{"compound": "Ac₄Se₃STe₂", "space_group": "Cm", "system": "under uniaxial strain of +1% in the [010] direction, other dimensions fixed", "method": "GGA-PBEsol", "mean nearest-neighbour (NN) spacing [Å]": 3.077, "smallest first-neighbour distance of sulfur [Å]": 2.941, "longest center-to-vertex distance in the S coordination polyhedron [Å]": 3.009}
{"compound": "Na", "space_group": "Im-3m", "system": "-0.75% biaxial strain in the (111) plane", "experiment": "unstrained Na (bcc, Im-3m): band gap 0 eV (a metal, no gap)", "method": "HISS", "theoretical bandgap [eV]": 0.00}
{"compound": "Mg₃Hg₃S₄Se₂", "space_group": "P4mm", "method": "GGA-PBEsol", "C33 [GPa]": 105.2, "C44 [GPa]": 27.81, "VRH Poisson's ratio": 0.311, "polycrystalline longitudinal sound velocity [km/s]": 4.190, "transverse elastic wave velocity in the polycrystal [km/s]": 2.195, "Debye temperature ΘD from the average sound velocity [K]": 269.4}
{"compound": "AlSbO₂", "space_group": "C2/m", "method": "HSE06", "volume [Å³/atom]": 12.7}
{"compound": "B₃N₂P", "space_group": "Imm2", "system": "(100)-plane biaxial strain: +3.6%", "method": "GGA-PBEsol", "min. optical phonon freq. at Γ (imag. as negative) [cm⁻¹]": 360.2}
{"compound": "MgZn₂Ir", "space_group": "Fm3̄m", "method": "AM05+SOC", "near-Fermi-level density of states (DOS, window half-width ≈ 0.2 eV) [states/eV per atom]": 0.380, "average Fermi velocity [10⁵ m/s]": 7.723}
{"compound": "TlHSe", "space_group": "Pm", "method": "r2SCAN+rVV10", "directionally averaged hole effective mass (harmonic mean) [m_0]": 0.250, "Hill shear modulus [GPa]": 6.05, "Hill Young's modulus EH [GPa]": 16.55, "VRH Poisson's ratio": 0.369}
{"compound": "Ba3CoN2O", "space_group": "P4/mmm", "method": "PBEsol+SOC", "theoretical bandgap [eV]": 0.00}
{"compound": "PdPt₂Cu", "space_group": "P4/mmm", "method": "r2SCAN+SOC", "volume [Å³/atom]": 14.3}
{"compound": "Sn₆STe₅", "space_group": "P3̄m1", "system": "pressurized to 4 GPa", "method": "GGA-PBEsol", "volume [Å³/atom]": 27.7}
{"compound": "LaMnSbO₆", "space_group": "P312", "system": "(101̄0)-plane biaxial strain: -3%", "method": "mTASK", "magnetic moment per atom [μB/atom]": 0.33}
{"compound": "AgPbSeF", "space_group": "P4/nmm", "system": "(001)-plane biaxial strain: -1%", "method": "r²SCAN", "(001) out-of-plane strain [%]": 1.330}
{"compound": "MgTlBi", "space_group": "F-43m", "method": "WC", "ΔEf [eV/atom]": -0.11}
{"compound": "Na₃AsS₄", "space_group": "Pmn2₁", "method": "GGA-PBEsol", "low-frequency dielectric constant": 6.0}
{"compound": "Ca₃ZnAl₃Ge₂", "space_group": "P6̄2m", "method": "GGA-PBEsol", "min. optical phonon freq. at Γ (imag. as negative) [cm⁻¹]": 113.3, "phonon-induced electrical resistivity parallel to the basal plane at 300 K [uOhm cm]": 43.72, "phonon-limited resistivity along the c axis at 300 K [uOhm cm]": 41.34, "electron-phonon coupling strength λ": 0.456, "300 K electron mean free path [nm]": 6.199}
{"compound": "Ta2NbRh", "space_group": "P4/mmm", "method": "r2SCAN+SOC", "theoretical bandgap [eV]": 0.00}
{"compound": "tetragonal perovskite SrRuO₃", "space_group": "I4/mcm", "system": "(110)-plane biaxial strain: +1%", "experiment": "unstrained SrRuO3 (perovskite, Pnma): ordered moment 1.4 μB (for Ru, neutron diffraction)", "method": "GGA-PBEsol", "near-Fermi-level density of states (DOS, window half-width ≈ 0.2 eV) [states/eV per atom]": 0.511, "spin polarization P close to the Fermi level [%]": -17.54, "highest spin magnetic moment among all atomic sites [μB]": 0.983, "total energy per atom referenced to zero strain [meV per atom]": 2.721, "average in-plane stress (tensile positive) [GPa]": 3.630}
{"compound": "InGa₅Sb₆", "space_group": "R3", "system": "(0001)-plane biaxial strain: +2%", "method": "r²SCAN", "total energy per atom referenced to zero strain [meV per atom]": 8.740, "average in-plane stress (tensile positive) [GPa]": 2.206}
{"compound": "Cd₄ZnTe₅", "space_group": "I4̄m2", "method": "MS2", "remark": "doubtful: it includes the strain energy of another functional's geometry", "ΔEf [eV/atom]": -0.39}
{"compound": "Ge3Si", "space_group": "P-4m2", "system": "at 2 GPa", "method": "GGA-PBEsol", "a-axis lattice constant [Å]": 3.944, "c lattice constant [Å]": 5.562, "mass density [g/cm3]": 4.720, "mean nearest-neighbour (NN) spacing [Å]": 2.404, "smallest first-neighbour distance of germanium [Å]": 2.395, "longest center-to-vertex distance in the Ge coordination polyhedron [Å]": 2.432}
{"compound": "AlInSi₂O₇", "space_group": "C2", "method": "r2SCAN+D4", "remark": "doubtful", "directionally averaged hole effective mass (harmonic mean) [m_0]": 2.280}
{"compound": "Ag₂CuIn", "space_group": "Imm2", "method": "WC", "near-Fermi-level density of states (DOS, window half-width ≈ 0.2 eV) [states/eV per atom]": 0.294, "average Fermi velocity [10⁵ m/s]": 12.11}
{"compound": "WMoRuNi", "space_group": "Pmmm", "method": "GGA-PBEsol", "min. optical phonon freq. at Γ (imag. as negative) [cm⁻¹]": 127.8, "electron-phonon coupling strength λ": 0.495, "300 K electron mean free path [nm]": 7.254}
{"compound": "NiSnP", "space_group": "F4̄3m", "method": "GGA-PBEsol", "near-Fermi-level density of states (DOS, window half-width ≈ 0.2 eV) [states/eV per atom]": 0.641, "average Fermi velocity [10⁵ m/s]": 5.243}